Simulation summary

Q: What does r²SCAN+U give for Sr<sub>2</sub>BiNiO<sub>6</sub> in No. 14?
A: The calculated band gap including spin-orbit coupling is 0.00 eV.

Q: What does r²SCAN+U give for CsU(AsO<sub>4</sub>)<sub>2</sub> in No. 164?
A: The heat of formation is -2.18 eV atom⁻¹.

Task: estimate the r2SCAN result for PdAg<sub>2</sub>Zn<sub>3</sub> in No. 65.
Answer: ε<sub>2</sub> at 0.5 eV excluding the intraband (Drude) term 30, ε<sub>2</sub> at 0.75 eV excluding the intraband (Drude) term 7.8, ε<sub>2</sub> at 1 eV excluding the intraband (Drude) term 4.1, ε<sub>2</sub> at 1.25 eV excluding the intraband (Drude) term 2.7, ε<sub>2</sub> at 1.5 eV excluding the intraband (Drude) term 1.9 and ε<sub>2</sub> at 2 eV excluding the intraband (Drude) term 0.96

Q: What does r2SCAN give for Sr<sub>2</sub>AgZn<sub>3</sub>Si<sub>4</sub> in No. 115?
A: The heat of formation is -0.28 eV atom⁻¹.